According to HSE06 ΔSCF, an O atom (bonded to 2 Si at 1.64 Å with an angle of 133°; 2.3 Å from the defect's centre; 0.4 Å into the amorphous SiO2 from the interface) at a regular Si-Si bond (charge 0; 1.4 Å into the Si0.75Ge0.25 from the interface) in a stack of SiO2 on the (001) surface of Si0.75Ge0.25 constrained in plane to the silicon lattice (remark: atoms' shifts narrowly missed their lab check; one small model of the interface; the alloy is an ordered stand-in; atoms move off their sites) has a core-level O 1s binding-energy shift (relative to the mean line inside the amorphous SiO2 without the defect) of -0.95 eV.
At the scalar-relativistic Hartree-Fock level, an isolated pair of neutral Cd and Xe atoms (lowest electronic state found, relative to the separate atoms) (remark: not checked against measurements) shows an interaction energy (1.4 Å apart) of 60.17 eV, an interaction energy (1.5 Å apart) of 42.16 eV, an interaction energy (1.6 Å apart) of 30.02 eV, an interaction energy (1.8 Å apart) of 15.80 eV, an interaction energy (2 Å apart) of 8.703 eV and an interaction energy (2.2 Å apart) of 5.016 eV.